Computed values

Cu2SbPS6 in Cm was studied in BEEF-vdW (remark: doubtful: the cell and its end members may not have kept one structure), where its energy relative to the composition-weighted average of CuPS3 and CuSbS3 in their C2/m forms equals 2.281 meV atom⁻¹.